Computed values

1. O vacancy near an interface of the HfO₂/SiO₂/Si(001) stack, interface 2: first SiO₂/HfO₂ interface, depth in amorphous HfO₂: 1.1 Å, nearest neighbors of site: 3 Hf: HISS (remark: one site in one model; not converged with the cell's size; a lower structure may be missing; the same calculation in HSE06 missed its lab check) (+2/0) charge transition level above the Si VBM 1.13 eV
2. interstitial hydrogen near the SiO₂/Si(111) heterointerface, depth of 0.1 Å in amorphous SiO₂ from interface 2, 2 Si neighbor(s) in charge state +1, 1 Si neighbor(s) in charge state -1: HISS (remark: one site in one model; a metastable level in HSE06; the same calculation in HSE06 missed its lab check) (+1/0) charge transition level above the Si VBM 1.13 eV, (0/-1) charge transition level above the Si VBM 1.16 eV